DFT results

When bromine on the oxygen site in α-quartz silicon dioxide (total spin moment of 1 μB in the 0 charge state and 0 μB in the -1 charge state) is calculated with r2SCAN (remark: such values missed their lab check), the emission linewidth at 0 K for hole capture by the -1 charge state is 0.65 eV.
When an H atom (neighbours In at 1.76 Å (which has 4 O); nearest O at 2.83 and 2.96 Å) at an O vacancy holding one H (charge -1; as H on metal; the missing O was bonded to 3 In; nearest metals In at 2.1 Å, In at 2.4 Å, In at 2.5 Å, In at 3.2 Å and In at 3.6 Å) in amorphous-phase In₂O₃ is calculated with HSE06 on r2SCAN geometries (remark: such values missed their lab check, which had only other elements; a learned potential made the glass; it may ionize in a larger cell; metals trap two of the electrons, and in HSE06 such forms are almost never as stable as charge +1; includes a lasting rearrangement of the glass), the ²H QCC (C_Q) is 0.058 MHz and the quadrupolar asymmetry is 0.06.
We ran ωB97X-D3(BJ) on Pt(CH₂CHCH₂)₂ + Al(CH₃)₃ → Pt(CH₂CHCH₂)(CH₃) + Al(CH₂CHCH₂)(CH₃)₂ (gas-phase ligand exchange) and found that its reacting Pt-C bond length in reactant 1 is 2.11 Å, its MBO of the reacting Pt–C bond in reactant 1 is 1.77, its Hirshfeld atomic charge on platinum in reactant 1 is 0.27 e, its d(Al–C) of the reacting bond in the second reactant is 1.96 Å, its Al-C Mayer BO (reacting bond, reactant 2) is 1.05 and its Hirshfeld atomic charge q(Al) in the second reactant is 0.59 e.
When the reaction C2* → 2 C* on N-terminated ε-TaN(10-11) is calculated with harmonic transition-state theory on optB88-vdW//rev-vdW-DF2 (remark: the same calculation in rev-vdW-DF2 missed its lab check on barriers; a much lower path may exist), the 200 °C forward rate constant, log10(k/s⁻¹) is -22.2, the 300 °C forward rate constant, log10(k/s⁻¹) is -16.0, the 400 °C forward rate constant, log10(k/s⁻¹) is -11.7 and the log10 of the reverse rate coefficient in s⁻¹ per surface site at 300 °C, for unit coverages of the reacting species is -7.4.
When the magnesium vacancy in MgO (magnesia) (Fm3̄m) (charge +2, spin 2, about D4h symmetry, nucleus: O with 6 Mg at 2.08 to 2.14 Å, 2.94 Å from the atom with the most spin, mean of 8 alike) is calculated with HSE06 (remark: HSE06, which gave the structure, may spread the hole too far), the smallest-magnitude principal value of the ¹⁷O hyperfine tensor is 0.82 MHz, the ¹⁷O principal hyperfine coupling constant (middle by magnitude) is 0.84 MHz, the ¹⁷O principal hyperfine coupling constant (largest in magnitude) is -3.23 MHz and the core-polarization contribution to the ¹⁷O isotropic hyperfine coupling constant is 1.08 MHz.
We ran optB88-vdW//rev-vdW-DF2 on dissociation of adsorbed N₂H₄ into 2 adsorbed NH₂ on Ir(111) (remark: the same calculation in rev-vdW-DF2 missed its lab check) and found that its transition-state energy relative to the adsorbed reactant is 0.18 eV and its saddle-point energy with respect to the gaseous reactant is -1.46 eV.
We ran optB88-vdW//rev-vdW-DF2 on SiH₂I on (131)-oriented C54 TiSi₂ with a mixed Si/Ti terminating layer (crystal axes chosen so that a < b < c) (remark: the same calculation in rev-vdW-DF2 missed its lab check) and found that its ΔEf (vs. SiH₄(g), HI(g), H₂(g)) is -2.58 eV.
We ran transition-state theory on PBEsol with r2SCAN+rVV10's prefactor on a single W adatom on Mo(110) with 0.25 ML Ni substituted into the top layer (remark: not checked against measurements; the added element's arrangement is assumed; the prefactor is assumed, and may be tenfold off) and found that its atomic exchange rate per path, adatom with surface atom, at 25 °C is 2.7e-07 s⁻¹, its atomic exchange rate per path, adatom with surface atom, at 100 °C is 0.0017 s⁻¹, its atomic exchange rate per path, adatom with surface atom, at 250 °C is 39 s⁻¹ and its atomic exchange rate per path, adatom with surface atom, at 400 °C is 10000 s⁻¹.
We ran r2SCAN+rVV10 on the reaction Ru(EtCp)2 → C14H17Ru* + H* (by C-H scission; Ru(EtCp)2 = bis(ethylcyclopentadienyl)ruthenium) at a full inhibitor layer of (dimethylamino)trimethylsilane (bound by SiMe3(NMe2) → SiC5H14N* + ½ H2; 1.9 per nm²), less one molecule per cell, on Ru(0001) (clean surface) (1.57 nm² supercell) (remark: not checked against measurements) and found that its reaction energy to the adsorbed products, relative to the separated reactants is -1.36 eV.
We ran rev-vdW-DF2 on the band of the antisymmetric Hf-O stretch of OH bonded to two Hf (mixed with the skeletal bend at Hf bonded to N and six O; 4 modes per cell) on aminated monoclinic HfO2(001), with 3.8 bridging NH2 and 3.8 bridging OH per nm² (cell area 1.1 nm²) (remark: not checked against measurements; less sure, as it couples to atoms that were held) and found that its per-cell infrared absorption intensity for light polarized normal to the surface is 2.9 km/mol.
We ran harmonic transition-state theory on optB88-vdW//rev-vdW-DF2 on CH₃CCH* dissociation to CH₃CC* + H* on the (110) face of the γ phase of TiAl, Al-terminated (remark: the same calculation in rev-vdW-DF2 missed its lab check on barriers) and found that its 200 °C forward rate constant, log10(k/s⁻¹) is 8.8, its 300 °C forward rate constant, log10(k/s⁻¹) is 9.6, its 400 °C forward rate constant, log10(k/s⁻¹) is 10.1, its log10 of the reverse rate coefficient in s⁻¹ per surface site at 300 °C, for unit coverages of the reacting species is 5.8 and its common logarithm of the reaction probability per molecule striking the surface from the gas at 300 °C is 0.0.
When a Hf atom (bonded to 8 O at 2.07 to 2.42 Å; 3.3 Å into the amorphous HfO2 from the electrode's outer plane) in a stack of TiN(001)/a-HfO₂/TiN(001) stack with 5.2 extra O atoms per nm² is calculated with PBEsol ΔSCF on r2SCAN geometries (remark: atoms' shifts narrowly missed their lab check; one small model of the interface; the stack has a lower, rebuilt form; the shift's zero is unsure by a few tenths of an eV; the frozen core made Hf's shifts 21% too large in test molecules), the Hf 4f core-level shift with respect to the mean binding energy in a-HfO₂ 3–5.5 Å from the metal is 0.57 eV, the Hf 4f core-level shift in the initial-state approximation with respect to the mean line in the amorphous HfO₂ between 3 and 5.5 Å from the metal is 0.76 eV and the total minus initial-state Hf 4f core-level shift (both relative to the mean line in amorphous HfO₂ at 3 to 5.5 Å from the metal) is -0.19 eV.
When the reaction SiHOH* → SiOH* + H* on Si-terminated Mo5Si3(110) is calculated with harmonic transition-state theory on RPBE//rev-vdW-DF2 (remark: the barrier may be too low, as DFT didn't follow the whole path), the 200 °C forward rate constant, log10(k/s⁻¹) is 8.9, the 300 °C forward rate constant, log10(k/s⁻¹) is 9.5, the 400 °C forward rate constant, log10(k/s⁻¹) is 10.0 and the log10 of the reverse rate coefficient in s⁻¹ per surface site at 300 °C, for unit coverages of the reacting species is 7.1.
We ran ωB97M-V/SMD//B3LYP-D4 on the aqueous cleavage of the Sn-O bond of Sn(OH)3-OSn(OH)3 (a cluster model of SnO2) by F⁻ (6 further explicit waters, etchant at 1 mol/L, a path on which the metal first binds the new group) (remark: this method missed its lab check; includes the metal's uptake of water; the metal may hold too few waters; forms with a further bridge, which can be much lower, were left out) and found that its electronic energy of the entrance-channel complex relative to the separated-reactant asymptote is -205.2 kJ mol⁻¹, its electronic energy of the first saddle point (Sn–F bond making with H transfer) relative to the separated-reactant asymptote is -154.9 kJ mol⁻¹, its electronic energy of INT1 (scissile bond intact, new group other than water bound to the metal) relative to the isolated reactants is -230.0 kJ mol⁻¹, its Eel(TS2, H transfer) − Eel(separated reactants) is -150.7 kJ mol⁻¹, its electronic energy of IM2 (uncleaved, with a new non-water group attached to the metal) relative to the sum of the isolated reactant energies is -162.9 kJ mol⁻¹ and its relative electronic energy of the product complex (separated reactants set to zero) is -179.1 kJ mol⁻¹.
When an In atom (bonded to 6 O at 2.08 to 2.30 Å) in amorphous oxide with a metal composition of In:Ga:Zn = 10:1:1 (defect-free, melt-quenched sample 2) is calculated with LAK on r2SCAN geometries (remark: such values missed their lab check, which had only other elements; a learned potential made the glass), the indium-115 quadrupolar coupling C_Q is -218 MHz.
When Al-substituted rutile TiO₂ (8-f.u. supercell, 2 Al_Ti, 1 oxygen vacancy) (lowest arrangement found, (100) film at 0% biaxial strain, space group Cm, the ideal rutile cell's axes) is calculated with PBEsol (remark: not checked against measurements; undoped rutile TiO2 comes out much too soft; includes local shifts around the defects), the mean Ti polar displacement along the a axis is 0.043 Å, the average polar shift of Ti in the b direction is 0.043 Å, the average Ti polar off-centering along c is 0.045 Å and the point-charge polarization with formal ionic charges is 13.7 μC cm⁻².
We ran r2SCAN+rVV10 on the reaction Ta(NtBu)(NMe2)3 → Ta(NtBu)(NMe2)2* + NMe2* (Ta(NtBu)(NMe2)3 = (tert-butylimido)tris(dimethylamido)tantalum) at a full inhibitor layer of aniline (bound by aniline → C6H6N* + ½ H2; 2.0 per nm²) on W(110) (clean surface) (1.48 nm² supercell) (remark: not checked against measurements) and found that its energy of the transition state with respect to the separated reactants is -0.58 eV, its transition-state energy relative to the adsorbed state is 0.57 eV, its ETS(inhibited) − ETS(uninhibited), each at its best site is 3.74 eV and its reaction energy to the adsorbed products, relative to the separated reactants is -1.33 eV.
We ran HISS on regular Hf-O bond near the a-HfO₂/a-In₂O₃ interface (2.0 Å into the amorphous HfO2 from interface 1, total charge 0, reaction: among the atoms of Hf-O + HF, a step that breaks In-O, In-O, In-O, In-O, In-O, Hf-O, Hf-O, Hf-F, Hf-O, Hf-O and Hf-F and forms In-O, In-O, In-O, In-O, Hf-O, Hf-O, Hf-F, Hf-F, Hf-O and Hf-O) (remark: one path at one site in one model; may include a change elsewhere in the stack; not checked against measurements) and found that its reaction energy is 0.67 eV.
We ran ωB97M-V without VV10//ωB97X-D3(BJ) on gaseous Nb(OMe)3 (name: trimethoxoniobium) and found that its electric dipole moment is 0.04 D.
When the reaction Al-O + NH3 → Al-NH2 + H-O of one molecule with one Al-O bond in vitreous HfAl₂O₅ (one representative bond, d(Al–O) = 1.85 Å, forming ∠Al–O–Al = 100° and 131°, attacked Al bound to 5 O, leaving O to 3 Al) is calculated with rev-vdW-DF2 on r2SCAN+rVV10 geometries (remark: not checked against measurements; a learned potential made the glass; other bonds change too; the search is unsure in glasses with a metal), the pre-reaction complex (PRC) formation energy from the free gas molecule and the empty glass host is 0.86 eV.
When a Zn atom (neighbours O at 1.94, 1.99 and 2.12 Å; H at 1.54 Å; nearest metal Zn at 3.05 Å; 1.54 Å from the defect) at an O vacancy holding one H (charge -1; as H on metal; the missing O was bonded to 2 Ga and 2 Zn; nearest metals Zn at 2.0 Å, Ga at 2.0 Å, Zn at 2.0 Å, Ga at 2.4 Å and Zn at 3.3 Å) in amorphous InGaZnO4 is calculated with LAK ΔSCF on r2SCAN geometries (remark: not checked against measurements; a learned potential made the glass; metals trap two of the electrons, and in HSE06 such forms are almost never as stable as charge +1; without the cell's charged background, about 0.2 eV higher per unit of positive charge), the ΔBE(Zn 2p) relative to the Zn mean in the defect-free film is -0.03 eV.
When an isolated neutral P–Ar atom pair (pair energy minus the sum of the isolated-atom energies, lowest state found) is calculated with scalar-relativistic PBE0 (remark: not checked against measurements), the potential energy of interaction with the atoms 0.15 Å apart is 9679.2 eV, the potential energy of interaction with the atoms 0.2 Å apart is 5569.0 eV, the potential energy of interaction with the atoms 0.25 Å apart is 3510.5 eV, the potential energy of interaction with the atoms 0.3 Å apart is 2398.5 eV, the potential energy of interaction with the atoms 0.35 Å apart is 1739.9 eV and the potential energy of interaction with the atoms 0.4 Å apart is 1242.5 eV.
We ran scalar-relativistic MP2 on an isolated pair of neutral Na and Mo atoms (lowest electronic state found, head-on collision, by centre-of-mass energy) (remark: not checked against measurements) and found that its distance of closest approach r0 at E = 10 eV is 1.567 Å, its distance of closest approach r0 at E = 30 eV is 1.267 Å, its distance of closest approach r0 at E = 100 eV is 0.957 Å, its distance of closest approach r0 at E = 300 eV is 0.700 Å, its distance of closest approach r0 at E = 1000 eV is 0.4889 Å and its distance of closest approach r0 at E = 3000 eV is 0.3199 Å.
We ran LAK on r2SCAN geometries on an O atom (bonded to 3 Ga; 3.73 Å from the defect) at an O vacancy (charge +2; the missing O was bonded to 1 In and 2 Ga; nearest metals Ga at 2.2 Å, In at 2.3 Å, Ga at 2.4 Å, Ga at 3.4 Å and Zn at 3.5 Å) in amorphous oxide with a metal composition of In:Ga:Zn = 2:3:1 (remark: such values missed their lab check; a learned potential made the glass) and found that its ¹⁷O quadrupolar coupling constant C_Q is 4.55 MHz.